Computed values

crystal	method	remark	0 K thermochemical threshold energy [eV]
gas-phase dissociative ionization e⁻ + GeH2Et2 → GeHEt2 + H⁺ + 2 e⁻	ωB97M-V//ωB97X-D3(BJ)	not checked against measurements	17.04
the gas-phase ion-pair formation e⁻ + SiMe2(NHtBu) → SiMe(NHtBu)⁺ + CH3⁻ + e⁻	r²SCAN-D4//ωB97X-D3(BJ)	not checked against measurements	9.42
loss of F⁻ from BFBr on gas-phase electron attachment to leave neutral BBr	r²SCAN-D4//ωB97X-D3(BJ)	not checked against measurements	2.56
the gas-phase dissociative ionization e⁻ + RuH(CO)2 → Ru(CO)2 + H⁺ + 2 e⁻	ωB97M-V//ωB97X-D3(BJ)	not checked against measurements	16.26